{"compound": "titanium copper silver fluoride TiCuAgF8", "space_group": "#156", "method": "r2SCAN", "calculated band gap [eV]": 0.00}
{"compound": "Cs2AlGaC4O12", "space_group": "#2", "method": "LDA", "calculated band gap [eV]": 3.92}
{"compound": "copper antimonide Cu2Sb3", "space_group": "#167", "method": "HISS", "calculated band gap [eV]": 0.00}
{"compound": "14H-lead diiodide", "method": "HSE06", "calculated band gap [eV]": 2.94, "lab value": "PbI2 (phase not stated): band gap = 2.5 eV (bulk)"}
{"compound": "TlSbO4", "space_group": "#65", "method": "HSEsol", "calculated band gap [eV]": 1.09}
{"compound": "lead mercury telluride Pb5HgTe6", "space_group": "#12", "method": "HISS", "remark": "doubtful: the gap is so narrow that the bands may be crossed or inverted", "calculated band gap [eV]": 0.14}
{"compound": "intermetallic PdAu2In3Sn", "space_group": "#2", "method": "r2SCAN", "calculated band gap [eV]": 0.00}
{"compound": "gold gallium selenide AuGaSe2", "space_group": "#121", "system": "(101) surface plane, 5.1 Å thin film", "method": "HISS", "calculated band gap [eV]": 2.93}
{"compound": "GaO", "space_group": "P41212", "system": "(001) surface, 13.5 Å film", "method": "mTASK", "calculated band gap [eV]": 0.00}
{"compound": "RuPt2Ni2Al5", "space_group": "P4mm", "system": "(110) surface, 4.2 Å film", "method": "HSE06", "calculated band gap [eV]": 0.00}
{"compound": "La2RhSn4", "space_group": "Amm2", "system": "(110) surface, 4.8 Å film", "method": "r2SCAN", "calculated band gap [eV]": 0.00}
{"compound": "intermetallic V2Co", "space_group": "#140", "method": "SOGGA11", "calculated band gap [eV]": 0.00}